[r2SCAN with spin–orbit coupling] AsTeSe (space group C2/m, #12), holes (remark: The undoped crystal's own electrons and holes change the coefficient by 10 μV/K or more up to 10¹⁹ per cm³ at 600 K and up to 10¹⁹ at 900 K, and the second set's often at heavier doping and lower temperature too. Those values hang on the gap, and on giving electrons and holes the same relaxation time. r2SCAN usually makes a gap too narrow. HSE06 gives these bands a gap of 0.43 eV): peak τ-scaled power factor σS²/τ at 300 K = 18 ×10¹⁰ W/(m K² s), peak τ-scaled power factor σS²/τ at 600 K = 45 ×10¹⁰ W/(m K² s), peak τ-scaled power factor σS²/τ at 900 K = 68 ×10¹⁰ W/(m K² s)
[r2SCAN with spin–orbit coupling] Cs3(B12H12)Br (space group R-3m, #166), electrons: max. power factor/τ (Seebeck magnitude ≥ 100 μV/K, T = 300 K) = 2.7 ×10¹⁰ W/(m K² s), max. power factor/τ (Seebeck magnitude ≥ 100 μV/K, T = 600 K) = 12 ×10¹⁰ W/(m K² s), max. power factor/τ (Seebeck magnitude ≥ 100 μV/K, T = 900 K) = 31 ×10¹⁰ W/(m K² s)